First-principles data

[PBEsol on HSE06 geometries] bixbyite yttrium(III) oxide, Si dopant on an Y site next to an interstitial H atom, charge +1, spin 1/2, on the Y site with 6 O at a mean 2.28 Å, about C1 symmetry, nucleus: Y with 6 O at 2.22 to 2.34 Å, 3.57 Å from the atom with the most spin (remark: this charge is never the stable one): local spin population from Voronoi analysis = 0.009 electrons
[DD-PBE0 on HSE06 geometries] diamond-cubic germanium, substitutional Sb next to a single vacancy, at the measured lattice, charge -2, spin 1/2, about Cs symmetry, nucleus: Ge with 4 Ge at 2.46 to 2.52 Å, 4.46 Å from the atom with the most spin, mean of 2 alike (remark: probably depends on the cell's size): local spin population from Voronoi analysis = 0.012 electrons
[HSE06] β-gallia, Ag dopant on a Ga site, charge +1, spin 1/2, on the Ga site with 6 O at a mean 2.00 Å, about C1 symmetry, nucleus: Ag with 6 O at 1.98 to 2.22 Å, part of the defect, 2.15 Å from the atom with the most spin: local spin population from Voronoi analysis = 0.304 electrons, PAW-sphere s spin population of the atom = -0.005 electrons, integrated p spin density inside the atomic PAW sphere = -0.006 electrons, d-orbital spin population in the atom's PAW sphere = 0.325 electrons
[HSE06] rutile stannic oxide (No. 136), Zn dopant on a Sn site, charge +1, spin 3/2, about Cs symmetry, nucleus: Sn with 6 O at 2.06 to 2.09 Å, 4.24 Å from the atom with the most spin, mean of 2 alike (remark: a lower, rearranged state exists): local spin population from Voronoi analysis = 0.000 electrons, d-orbital spin population in the atom's PAW sphere = 0.001 electrons
[r2SCAN on HSE06 geometries] monoclinic ZrO2 (P21/c), La on Zr's site next to interstitial H, charge +1, spin 1/2, about C1 symmetry, nucleus: La with 7 O at 2.29 to 2.45 Å and 1 H at 2.86 Å, part of the defect, 2.35 Å from the atom with the most spin (remark: a lower, rearranged state exists): local spin population from Voronoi analysis = 0.026 electrons
[HSE06] HfO2 (Pca21), La on Hf's site next to interstitial H, charge -1, spin 1/2, about C1 symmetry, nucleus: Hf with 7 O at 2.02 to 2.26 Å, 4.28 Å from the atom with the most spin (remark: this charge is never the stable one; the electron may be partly the host's own): local spin population from Voronoi analysis = 0.006 electrons, integrated p spin density inside the atomic PAW sphere = 0.001 electrons, d-orbital spin population in the atom's PAW sphere = 0.006 electrons
[HSE06] rutile GeO2 (P42/mnm), W on Ge's site, charge +1, spin 1/2, about D2h symmetry, nucleus: Ge with 6 O at 1.85 to 1.92 Å, 2.95 Å from the atom with the most spin, mean of 2 alike: local spin population from Voronoi analysis = 0.021 electrons, PAW-sphere s spin population of the atom = 0.018 electrons, integrated p spin density inside the atomic PAW sphere = 0.009 electrons, d-orbital spin population in the atom's PAW sphere = 0.001 electrons
[HSE06] hexagonal gallium(III) nitride, Mo dopant on a Ga site, charge +1, spin 1, about C3v symmetry, nucleus: Mo with 4 N at 1.97 to 2.02 Å, part of the defect and with the most spin: local spin population from Voronoi analysis = 1.566 electrons, PAW-sphere s spin population of the atom = 0.008 electrons, integrated p spin density inside the atomic PAW sphere = -0.006 electrons, d-orbital spin population in the atom's PAW sphere = 1.403 electrons
[HSE06] hexagonal lanthanum(III) oxide (No. 164), Al dopant on a La site next to a F dopant on an O site, charge 0, spin 1/2, on the O site with 6 La at a mean 2.73 Å, about C1 symmetry, nucleus: La with 7 O at 2.33 to 2.74 Å, 6.68 Å from the atom with the most spin (remark: the cell is far too small for this state): local spin population from Voronoi analysis = 0.005 electrons, d-orbital spin population in the atom's PAW sphere = 0.002 electrons, f-orbital spin population in the atom's PAW sphere = 0.002 electrons
[r2SCAN on HSE06 geometries] beta-Si3N4 (P63/m), Al on Si's site next to B on Si's site, charge -1, spin 1/2, about Cs symmetry, nucleus: Si with 4 N at 1.73 to 1.74 Å, 3.39 Å from the atom with the most spin, mean of 2 alike: local spin population from Voronoi analysis = 0.000 electrons
[PBEsol on HSE06 geometries] zinc-blende InP (F-43m), Sn on In's site next to a vacancy of P, charge +1, spin 1/2, about Cs symmetry, nucleus: Sn with 3 P at 2.61 Å, part of the defect, 3.85 Å from the atom with the most spin (remark: this charge is never the stable one): local spin population from Voronoi analysis = 0.106 electrons
[DD-PBE0 on HSE06 geometries] zinc-blende GaAs (F-43m), Ga on As's site next to Si on As's site, charge +1, spin 1, about Cs symmetry, nucleus: Ga with 3 Ga at 2.55 to 2.59 Å, part of the defect and with the most spin (remark: the ground state is unsure): local spin population from Voronoi analysis = 0.467 electrons